Q: What does r2SCAN+rVV10 give for tetragonal Bi2Sc2Ca2P (space group I4/mmm, tetragonal)?
A: The mean Bader basin volume (Ca) is 16.5 Å³, the mean Bader basin volume (Sc) is 12.4 Å³, the mean Bader basin volume (Bi) is 54.7 Å³ and the mean Bader basin volume (P) is 28.2 Å³.

Q: What does r2SCAN+U+rVV10 give for monoclinic MoAg3Cl7 (space group Cm, monoclinic)?
A: The mean Bader basin volume (Ag) is 21.0 Å³, the mean Bader basin volume (Mo) is 12.8 Å³ and the mean Bader basin volume (Cl) is 27.5 Å³.

Q: What does r2SCAN+rVV10 give for monoclinic C5H3CdN5O2 (space group P21/c, monoclinic)?
A: The mean Bader basin volume (Cd) is 15.1 Å³, the mean Bader basin volume (C) is 8.4 Å³, the mean Bader basin volume (O) is 15.4 Å³, the mean Bader basin volume (N) is 14.9 Å³ and the mean Bader basin volume (H) is 6.0 Å³.

Q: What does r²SCAN give for tetragonal GaNiV (space group I4mm, tetragonal)?
A: The mean Bader basin volume (V) is 11.0 Å³, the mean Bader basin volume (Ni) is 13.0 Å³ and the mean Bader basin volume (Ga) is 13.8 Å³.

Q: What does r²SCAN give for tetragonal AlPd4Ca2Ge3 (space group P-4m2, tetragonal)?
A: The mean Bader basin volume (Ca) is 13.8 Å³, the mean Bader basin volume (Pd) is 23.1 Å³, the mean Bader basin volume (Al) is 9.4 Å³ and the mean Bader basin volume (Ge) is 19.0 Å³.

Task: estimate the r2SCAN+U result for monoclinic MoPaCr2O8 (space group C2, monoclinic).
Answer: mean Bader basin volume (Cr) 7.8 Å³, mean Bader basin volume (Pa) 14.6 Å³, mean Bader basin volume (Mo) 9.7 Å³ and mean Bader basin volume (O) 11.2 Å³

Q: What does r²SCAN give for orthorhombic Au2PtMg5 (space group Pbam, orthorhombic)?
A: The mean Bader basin volume (Mg) is 6.2 Å³, the mean Bader basin volume (Pt) is 39.0 Å³ and the mean Bader basin volume (Au) is 36.6 Å³.

Q: What does r²SCAN give for orthorhombic bismuth metaphosphate (space group C2221, orthorhombic)?
A: The mean Bader basin volume (Bi) is 16.8 Å³, the mean Bader basin volume (P) is 2.9 Å³ and the mean Bader basin volume (O) is 16.1 Å³.

Q: What does r²SCAN give for orthorhombic Ca3SrBa4 (space group Pmn21, orthorhombic)?
A: The mean Bader basin volume (Ba) is 50.8 Å³, the mean Bader basin volume (Sr) is 53.4 Å³ and the mean Bader basin volume (Ca) is 63.0 Å³.

Q: What does r2SCAN+rVV10 give for monoclinic NICl (space group P21/c, monoclinic)?
A: The mean Bader basin volume (N) is 19.0 Å³, the mean Bader basin volume (I) is 40.8 Å³ and the mean Bader basin volume (Cl) is 29.0 Å³.

Q: What does r²SCAN give for monoclinic Zn5Pd2Ba5 (space group C2/m, monoclinic)?
A: The mean Bader basin volume (Ba) is 31.4 Å³, the mean Bader basin volume (Pd) is 29.5 Å³ and the mean Bader basin volume (Zn) is 32.5 Å³.

Q: What does r2SCAN+rVV10 give for orthorhombic ZnBa3P3 (space group Cmce, orthorhombic)?
A: The mean Bader basin volume (Ba) is 29.0 Å³, the mean Bader basin volume (Zn) is 13.5 Å³ and the mean Bader basin volume (P) is 36.8 Å³.

Task: estimate the r²SCAN result for monoclinic NaK5F6 (space group C2/m, monoclinic).
Answer: mean Bader basin volume (K) 19.1 Å³, mean Bader basin volume (Na) 9.1 Å³ and mean Bader basin volume (F) 17.9 Å³

Task: estimate the r2SCAN+U+rVV10 result for triclinic MnAg2KCl6 (space group P1, triclinic).
Answer: mean Bader basin volume (K) 20.5 Å³, mean Bader basin volume (Ag) 18.0 Å³, mean Bader basin volume (Mn) 11.6 Å³ and mean Bader basin volume (Cl) 28.9 Å³

Task: estimate the r²SCAN result for rhombohedral AuAgPdBa (space group R3m, rhombohedral).
Answer: mean Bader basin volume (Ba) 28.6 Å³, mean Bader basin volume (Pd) 24.2 Å³, mean Bader basin volume (Ag) 23.2 Å³ and mean Bader basin volume (Au) 27.1 Å³

Q: What does r²SCAN give for tetragonal CoYBN (space group P4/nmm, tetragonal)?
A: The mean Bader basin volume (Y) is 12.6 Å³, the mean Bader basin volume (Co) is 11.6 Å³, the mean Bader basin volume (B) is 6.6 Å³ and the mean Bader basin volume (N) is 14.0 Å³.

Q: What does r2SCAN+rVV10 give for GeTeSe (space group P21/m)?
A: The mean Bader basin volume (Ge) is 18.1 Å³, the mean Bader basin volume (Te) is 33.0 Å³ and the mean Bader basin volume (Se) is 29.6 Å³.

Q: What does r²SCAN give for tetragonal GaRuCa (space group P4/nmm, tetragonal)?
A: The mean Bader basin volume (Ca) is 16.0 Å³, the mean Bader basin volume (Ru) is 23.3 Å³ and the mean Bader basin volume (Ga) is 25.0 Å³.

Q: What does r2SCAN+rVV10 give for monoclinic C6H16Cu2F4N2O6P2 (space group P21/c, monoclinic)?
A: The mean Bader basin volume (N) is 12.0 Å³, the mean Bader basin volume (H) is 5.4 Å³, the mean Bader basin volume (Cu) is 9.9 Å³, the mean Bader basin volume (C) is 7.8 Å³, the mean Bader basin volume (P) is 2.8 Å³ and the mean Bader basin volume (O) is 14.9 Å³.

Q: What does r²SCAN give for Mo3CoPtN (space group P213)?
A: The mean Bader basin volume (Mo) is 12.9 Å³, the mean Bader basin volume (Co) is 11.2 Å³, the mean Bader basin volume (Pt) is 18.4 Å³ and the mean Bader basin volume (N) is 8.5 Å³.

Task: estimate the r2SCAN+rVV10 result for CuMo6Te6 (space group C2/m).
Answer: mean Bader basin volume (Cu) 14.5 Å³, mean Bader basin volume (Mo) 15.2 Å³ and mean Bader basin volume (Te) 35.5 Å³

Q: What does r2SCAN+rVV10 give for orthorhombic PbRa2Se3 (space group Immm, orthorhombic)?
A: The mean Bader basin volume (Ra) is 32.2 Å³, the mean Bader basin volume (Pb) is 28.8 Å³ and the mean Bader basin volume (Se) is 40.5 Å³.

Task: estimate the r2SCAN+rVV10 result for monoclinic Tl3AsCl6 (space group P21/c, monoclinic).
Answer: mean Bader basin volume (Tl) 30.5 Å³, mean Bader basin volume (As) 14.0 Å³ and mean Bader basin volume (Cl) 30.4 Å³

Task: estimate the r²SCAN result for hexagonal Sc2TeSe (space group P63/mmc, hexagonal).
Answer: mean Bader basin volume (Sc) 11.9 Å³, mean Bader basin volume (Te) 36.6 Å³ and mean Bader basin volume (Se) 29.8 Å³

Task: estimate the r²SCAN result for tetragonal Zn2PtPd6 (space group P42/mnm, tetragonal).
Answer: mean Bader basin volume (Pd) 15.4 Å³, mean Bader basin volume (Pt) 17.5 Å³ and mean Bader basin volume (Zn) 10.9 Å³

Task: estimate the r²SCAN result for Mg14CuZn (space group P-6m2).
Answer: mean Bader basin volume (Mg) 11.6 Å³, mean Bader basin volume (Cu) 46.6 Å³ and mean Bader basin volume (Zn) 43.9 Å³

Task: estimate the r2SCAN+rVV10 result for triclinic C8H10CuN4O6 (space group P-1, triclinic).
Answer: mean Bader basin volume (Cu) 10.6 Å³, mean Bader basin volume (C) 8.1 Å³, mean Bader basin volume (O) 16.7 Å³, mean Bader basin volume (N) 13.1 Å³ and mean Bader basin volume (H) 3.5 Å³

Q: What does r2SCAN+U give for orthorhombic AlMn2O4 (space group Pnma, orthorhombic)?
A: The mean Bader basin volume (Mn) is 9.1 Å³, the mean Bader basin volume (Al) is 3.6 Å³ and the mean Bader basin volume (O) is 14.1 Å³.

Q: What does r²SCAN give for tetragonal Au3RhLa2Ge4 (space group P-4m2, tetragonal)?
A: The mean Bader basin volume (La) is 22.0 Å³, the mean Bader basin volume (Rh) is 20.3 Å³, the mean Bader basin volume (Au) is 23.5 Å³ and the mean Bader basin volume (Ge) is 17.4 Å³.

Q: What does r²SCAN give for SnP7 (space group P21/c)?
A: The mean Bader basin volume (Sn) is 28.8 Å³ and the mean Bader basin volume (P) is 21.2 Å³.

Task: estimate the r²SCAN result for TiV2Rh9 (space group P4/mmm).
Answer: mean Bader basin volume (Ti) 8.9 Å³, mean Bader basin volume (V) 9.1 Å³ and mean Bader basin volume (Rh) 15.1 Å³

Q: What does r²SCAN give for tetragonal CuNbZr2 (space group P4/mmm, tetragonal)?
A: The mean Bader basin volume (Zr) is 16.7 Å³, the mean Bader basin volume (Nb) is 21.9 Å³ and the mean Bader basin volume (Cu) is 19.7 Å³.